When Sr3Hg3Sb4 (P2/m) is calculated with Boltzmann equation in r2SCAN, the share of the lattice thermal conductivity that is tunnelling between modes at 300 K by the Boltzmann equation in r2SCAN is 29.13 % and the mean width of the phonons, as a share of their frequency, at 300 K by the Boltzmann equation in r2SCAN is 5.29 %.

When Cs5RbIn2Bi2As2 (Cm) is calculated with Boltzmann equation in r2SCAN+rVV10, the share of the lattice thermal conductivity that is tunnelling between modes at 300 K by the Boltzmann equation in r2SCAN is 31.64 %, the ratio of the best direction's lattice thermal conductivity to the worst's at 300 K by the Boltzmann equation in r2SCAN is 2.12, the lattice thermal conductivity in its worst direction at 300 K by the Boltzmann equation in r2SCAN is 0.19 W/(m K), the mean width of the phonons, as a share of their frequency, at 300 K by the Boltzmann equation in r2SCAN is 4.71 % and the mean lattice thermal conductivity in r2SCAN with dispersion forces at 300 K is 0.28 W/(m K).

We ran Boltzmann equation in r2SCAN on GaCd2CuS4 (Cm, monoclinic) and found that its share of the lattice thermal conductivity that is tunnelling between modes at 300 K by the Boltzmann equation in r2SCAN is 4.93 %, its ratio of the best direction's lattice thermal conductivity to the worst's at 300 K by the Boltzmann equation in r2SCAN is 1.61, its lattice thermal conductivity in its worst direction at 300 K by the Boltzmann equation in r2SCAN is 1.89 W/(m K), its mean width of the phonons, as a share of their frequency, at 300 K by the Boltzmann equation in r2SCAN is 4.27 % and its mean lattice thermal conductivity in r2SCAN at 300 K is 2.5 W/(m K).

We ran Boltzmann equation in r2SCAN on SnNiTh (Pnma, orthorhombic) and found that its share of the lattice thermal conductivity that is tunnelling between modes at 300 K by the Boltzmann equation in r2SCAN is 13.45 % and its mean width of the phonons, as a share of their frequency, at 300 K by the Boltzmann equation in r2SCAN is 4.64 %.

We ran Boltzmann equation in r2SCAN on ScSbO4 (P2_1/c, monoclinic) and found that its share of the lattice thermal conductivity that is tunnelling between modes at 300 K by the Boltzmann equation in r2SCAN is 2.00 %, its ratio of the best direction's lattice thermal conductivity to the worst's at 300 K by the Boltzmann equation in r2SCAN is 1.20, its lattice thermal conductivity in its worst direction at 300 K by the Boltzmann equation in r2SCAN is 19.92 W/(m K), its mean width of the phonons, as a share of their frequency, at 300 K by the Boltzmann equation in r2SCAN is 1.10 % and its mean lattice thermal conductivity at 300 K by the Boltzmann equation in r2SCAN is 21.30 W/(m K).

When La2SiO5 (P21/c) is calculated with Boltzmann equation in r2SCAN, the share of the lattice thermal conductivity that is tunnelling between modes at 300 K by the Boltzmann equation in r2SCAN is 15.45 %, the ratio of the lattice thermal conductivity in r2SCAN at 300 K in the best direction to that in the worst is 1.4, the lattice thermal conductivity in r2SCAN at 300 K in the worst direction is 2.65 W/(m K), the mean width of the phonons, as a share of their frequency, in r2SCAN at 300 K is 2.6 % and the mean lattice thermal conductivity at 300 K by the Boltzmann equation in r2SCAN is 3.09 W/(m K).

We ran Boltzmann equation in r2SCAN on GaAlTeO6 (P-31c) and found that its share of the lattice thermal conductivity that is tunnelling between modes at 300 K by the Boltzmann equation in r2SCAN is 2.80 %, its ratio of the best direction's lattice thermal conductivity to the worst's at 300 K by the Boltzmann equation in r2SCAN is 1.07, its lattice thermal conductivity in its worst direction at 300 K by the Boltzmann equation in r2SCAN is 12.63 W/(m K), its mean width of the phonons, as a share of their frequency, at 300 K by the Boltzmann equation in r2SCAN is 1.04 % and its mean lattice thermal conductivity in r2SCAN at 300 K is 13.2 W/(m K).

When Sn2PbGeTe4 (Cm, monoclinic) is calculated with Boltzmann equation in r2SCAN+rVV10, the share of the lattice thermal conductivity that is tunnelling between modes at 300 K by the Boltzmann equation in r2SCAN is 20.02 %, the ratio of the best direction's lattice thermal conductivity to the worst's at 300 K by the Boltzmann equation in r2SCAN is 1.30, the lattice thermal conductivity in its worst direction at 300 K by the Boltzmann equation in r2SCAN is 0.97 W/(m K), the mean width of the phonons, as a share of their frequency, at 300 K by the Boltzmann equation in r2SCAN is 3.81 % and the mean lattice thermal conductivity at 300 K by the Boltzmann equation in r2SCAN is 1.15 W/(m K).

When ordered Mg0.5Zn0.5S (P-4m2, tetragonal) is calculated with Boltzmann equation in r2SCAN, the share of the lattice thermal conductivity that is tunnelling between modes at 300 K by the Boltzmann equation in r2SCAN is 0.53 %, the ratio of the best direction's lattice thermal conductivity to the worst's at 300 K by the Boltzmann equation in r2SCAN is 1.26, the lattice thermal conductivity in its worst direction at 300 K by the Boltzmann equation in r2SCAN is 15.03 W/(m K), the mean width of the phonons, as a share of their frequency, at 300 K by the Boltzmann equation in r2SCAN is 0.96 % and the mean lattice thermal conductivity in r2SCAN at 300 K is 17.61 W/(m K).

We ran Boltzmann equation in r2SCAN on alpha-B2O3 (P3121) and found that its share of the lattice thermal conductivity that is tunnelling between modes at 300 K by the Boltzmann equation in r2SCAN is 4.27 %, its ratio of the best direction's lattice thermal conductivity to the worst's at 300 K by the Boltzmann equation in r2SCAN is 2.16, its lattice thermal conductivity in its worst direction at 300 K by the Boltzmann equation in r2SCAN is 5.08 W/(m K), its mean width of the phonons, as a share of their frequency, at 300 K by the Boltzmann equation in r2SCAN is 1.13 % and its mean lattice thermal conductivity in r2SCAN at 300 K is 9 W/(m K). Experimentally, B2O3 (amorphous) has a thermal conductivity of 0.58 W/(m K) (300 K).

We ran Boltzmann equation in r2SCAN+rVV10 on InSiSe3 (P-31m) and found that its share of the lattice thermal conductivity that is tunnelling between modes at 300 K by the Boltzmann equation in r2SCAN is 3.58 %, its ratio of the lattice thermal conductivity in r2SCAN with dispersion forces at 300 K in the best direction to that in the worst is 2.8, its lattice thermal conductivity in its worst direction at 300 K by the Boltzmann equation in r2SCAN is 1.54 W/(m K), its mean width of the phonons, as a share of their frequency, in r2SCAN with dispersion forces at 300 K is 1.8 % and its mean lattice thermal conductivity at 300 K by the Boltzmann equation in r2SCAN is 3.35 W/(m K).

We ran Boltzmann equation in r2SCAN+rVV10 on CuLaTeSe (P2_1/c, monoclinic) and found that its share of the lattice thermal conductivity that is tunnelling between modes at 300 K by the Boltzmann equation in r2SCAN is 9.75 %, its ratio of the best direction's lattice thermal conductivity to the worst's at 300 K by the Boltzmann equation in r2SCAN is 1.90, its lattice thermal conductivity in its worst direction at 300 K by the Boltzmann equation in r2SCAN is 1.27 W/(m K), its mean width of the phonons, as a share of their frequency, at 300 K by the Boltzmann equation in r2SCAN is 2.57 % and its mean lattice thermal conductivity at 300 K by the Boltzmann equation in r2SCAN is 1.77 W/(m K).